Computed values

r²SCAN gives monoclinic Ta$_3$O$_6$N (space group Cm) a mean Bader effective charge Q$_B$ of Ta of 2.99 e, a mean Bader effective charge Q$_B$ of O of -1.22 e and a mean Bader effective charge Q$_B$ of N of -1.64 e.
r²SCAN gives trigonal Sr-Mg-Ni-Sn compound Sr$_2$MgNiSn$_6$ (space group P$\bar{3}$m1) a bandwidth of hyperbolic dispersion of 0.00 eV and an average interband ε₂ between 800 and 2500 nm of 43.
r²SCAN predicts that hexagonal Nb$_4$AuC$_2$S (space group P$\bar{6}$m2) has a bandwidth of hyperbolic dispersion of 0.00 eV and an average interband ε₂ between 800 and 2500 nm of 55.
r²SCAN gives monoclinic Mg-Pt-Sn compound MgPtSn$_2$ (space group P2$_1$/m) an unscreened Drude plasma energy of 4.73 eV, a minimum unscreened ħω_p over polarizations of 3.82 eV, a lowest plasmon energy ħω_pl of 14.59 eV, a negative of the ratio of the real to the imaginary part of the permittivity at 633 nm of 0.15, a fraction of incident sunlight absorbed by an opaque specimen of 37 % and a T$_{lum}$ (film thickness 10 nm) of 18 %.
r2SCAN+U+rVV10 predicts that monoclinic CsNiFe$_2$Cl$_8$ (cesium nickel iron chloride) (space group C2/m) has an E$_{form}$ of -1.24 eV/atom.
r²SCAN gives orthorhombic RuBr$_2$Cl (space group Amm2) an average spin moment per Ru atom including induced moments of 0.31 Bohr magnetons.
r²SCAN gives YMg2Cu2 (space group P21/m) a volume of 19.7 Å³ per atom.
r²SCAN predicts that monoclinic Ca-Ni-Cu compound CaNiCu (space group Cm) has a real permittivity ε′ at 633 nm of -5.1 and an imaginary permittivity ε″ at 633 nm of 14.